Simulation summary

r2SCAN+rVV10 run on a-TiO2 with an OH site density of 4.1 sites/nm², reaction Ru(tmm)(CO)3 → Ru(tmm)(CO)2* + CO (Ru(tmm)(CO)3 = tricarbonyl(trimethylenemethane)ruthenium), 1.46 nm² cell (remark: one patch of a glass that a learned potential made) finished: bond distance of the new Ru-O bond in the final state = 2.28 Å